Computed values

Compound	Space group	System	experimental value	Method	Remark	Result
Zr3MoSi2	Cmmm	-	-	r2SCAN meta-GGA	-	volume 18.0 A^3/atom
MgWPt<sub>2</sub>	P4/mmm	-	-	DFT-LDA	doubtful	⟨v<sub>F</sub>⟩ 5.469 10⁵ m/s
Lu<sub>2</sub>CuAl<sub>3</sub>	P3m1	keeping the Y<sub>2</sub>CuAl<sub>3</sub> lattice	-	DFT (PBEsol)	-	mean NN distance 2.719 Å; ⟨d⟩ from the Lu site to its 14 NNs 3.179 Å
Ta2O5	Cmmm	-	Ta2O5 (phase not stated): electronic permittivity = 4.84 (refractive index squared), refractive index = 2.28 (at 400 nm)	r2SCAN meta-GGA	-	min. optical phonon freq. at Γ (imag. as negative) -33.77 1/cm; direction-averaged optical dielectric constant 4.885; isotropically averaged refractive index n(λ → ∞) 2.210
SnVTe<sub>4</sub>	P-6m2	-	-	optB86b-vdW	-	ΔE<sub>f</sub> -0.10 eV atom⁻¹
MgTiIrPt	I-4m2	-	-	MACE-MPA-0 (machine-learned potential)	-	G<sub>H</sub> 71.86 GPa; Young's modulus E in the Hill approximation 191.3 GPa; second-order elastic constant C<sub>11</sub> 257.9 GPa; second-order elastic constant C<sub>12</sub> 150.2 GPa; second-order elastic constant C<sub>13</sub> 154.6 GPa; second-order elastic constant C<sub>33</sub> 265.7 GPa
MgNi<sub>2</sub>In	P4/mmm	-	-	PET-OMat-S (machine-learned potential)	-	G<sub>H</sub> 37.00 GPa; Young's modulus E in the Hill approximation 99.56 GPa; second-order elastic constant C<sub>11</sub> 171.3 GPa; second-order elastic constant C<sub>12</sub> 46.34 GPa; second-order elastic constant C<sub>13</sub> 102.1 GPa; second-order elastic constant C<sub>33</sub> 122.5 GPa
HfZrTiTe<sub>6</sub>	P3m1	-	-	rev-vdW-DF2	-	volume 29.7 A^3/atom